{"formula": "substitutional Si at a site 4.5 Å below the Pd(111) surface", "xc": "r2SCAN+rVV10 on rescaled rev-vdW-DF2 geometries", "remark": "the same calculation in rev-vdW-DF2 missed its lab check on pure metals", "substitution energy of Si for Pd relative to bulk Si and bulk Pd [eV]": -2.00}
{"formula": "N substituting for one Al atom in the outermost atomic layer of Al-terminated Al3Ta(110)", "case": "N relaxes off the site", "xc": "RPBE on rescaled rev-vdW-DF2 geometries", "remark": "the same calculation in rev-vdW-DF2 missed its lab check on pure metals", "substitutional incorporation energy (N source: gaseous NH3 minus 3/2 H2, Al sink: crystalline Al) [eV]": 2.18, "segregation energy ΔE_seg referenced to a like site 5.3 Å beneath the surface (negative values favour this site) [eV]": -0.56}
{"formula": "Sn in place of one W atom 1.5 Å below the W(100) surface", "xc": "rev-vdW-DF2", "remark": "this method missed its lab check on pure metals", "ΔE_sub for host + α-Sn(s) → Sn-substituted host + W(s) [eV]": 1.39, "segregation energy ΔE_seg referenced to a like site 4.6 Å beneath the surface (negative values favour this site) [eV]": -0.75}
{"formula": "one zinc atom incorporated on the cobalt sublattice of CoSi at 0.1 Å below the Co/Si-terminated (100) face", "xc": "r2SCAN+rVV10 on rescaled rev-vdW-DF2 geometries", "remark": "the same calculation in rev-vdW-DF2 missed its lab check on pure metals; the slab may have a lower magnetic state; the clean slab may be magnetic", "energy to replace one cobalt atom with zinc, using solid zinc and ferromagnetic solid cobalt as reservoirs [eV]": 0.32}
{"formula": "I in place of one Si atom 1.5 Å below the Si-terminated CoSi2(111) surface", "xc": "r2SCAN+rVV10 on rescaled rev-vdW-DF2 geometries", "remark": "the same calculation in rev-vdW-DF2 missed its lab check on pure metals; the thin clean slab is slightly more stable with its upper planes slid; metastable, as the impurity lies over 1 eV lower away from the site", "substitution energy of I for Si (I referenced to gas-phase HI minus ½ H2, Si to solid Si) [eV]": 3.61, "segregation energy ΔE_seg referenced to a like site 6.1 Å beneath the surface (negative values favour this site) [eV]": -0.20}
{"formula": "substitutional Ga at a site 2.1 Å below the Cu(111) surface", "xc": "rev-vdW-DF2", "remark": "this method missed its lab check on pure metals", "substitutional incorporation energy (Ga source: gaseous GaH3 minus 3/2 H2, Cu sink: crystalline Cu) [eV]": -1.79, "segregation energy ΔE_seg referenced to a like site 4.1 Å beneath the surface (negative values favour this site) [eV]": 0.06}
{"formula": "Ta in place of one Ir atom 0.3 Å below the Al/Ir-terminated IrAl(110) surface", "xc": "r2SCAN+rVV10 on rescaled rev-vdW-DF2 geometries", "remark": "the same calculation in rev-vdW-DF2 missed its lab check on pure metals", "substitution energy of Ta for Ir relative to bulk Ta and bulk Ir [eV]": 1.42, "segregation energy ΔE_seg referenced to a like site 4.4 Å beneath the surface (negative values favour this site) [eV]": -1.83}
{"formula": "single Ni_Ru defect on a site 2.3 Å under the stepped (10-15) surface of Ru", "xc": "RPBE on rescaled rev-vdW-DF2 geometries", "remark": "the same calculation in rev-vdW-DF2 missed its lab check on pure metals", "substitutional defect formation energy E_f (μ_Ni from ferromagnetic bulk Ni, μ_Ru from bulk Ru) [eV]": 0.29, "segregation energy ΔE_seg referenced to a like site 3.9 Å beneath the surface (negative values favour this site) [eV]": -0.04}
{"formula": "Ru in place of one Ni atom in the top plane of the ferromagnetic Ni(111) surface", "xc": "rev-vdW-DF2", "remark": "this method missed its lab check on pure metals", "energy to replace one nickel atom with ruthenium, using solid ruthenium and ferromagnetic solid nickel as reservoirs [eV]": 0.56, "segregation energy ΔE_seg referenced to a like site 4.0 Å beneath the surface (negative values favour this site) [eV]": 0.03}
{"formula": "Ti in place of one Al atom 2.4 Å below the Al(111) surface", "xc": "BEEF-vdW on rescaled rev-vdW-DF2 geometries", "remark": "the same calculation in rev-vdW-DF2 missed its lab check on pure metals", "substitution energy of Ti for Al relative to bulk Ti and bulk Al [eV]": -1.02, "segregation energy ΔE_seg referenced to a like site 4.7 Å beneath the surface (negative values favour this site) [eV]": 0.24}
{"formula": "Ga in place of one Ni atom 4.0 Å below the Ni/Si-terminated NiSi(111) surface", "case": "axes b < a < c", "xc": "rev-vdW-DF2", "remark": "this method missed its lab check on pure metals", "substitution energy ΔE_sub (Ga source: GaH3 gas minus 3/2 H2, Ni sink: bulk ferromagnetic Ni) [eV]": 0.84}
{"formula": "N in place of one Zr atom 4.3 Å below the Si-terminated ZrSi2(021) surface", "case": "axes c < a < b, N relaxes off the site", "xc": "rev-vdW-DF2", "remark": "this method missed its lab check on pure metals", "substitutional incorporation energy (N source: gaseous NH3 minus 3/2 H2, Zr sink: crystalline Zr) [eV]": 3.98, "segregation energy ΔE_seg referenced to a like site 4.6 Å beneath the surface (negative values favour this site) [eV]": -0.44}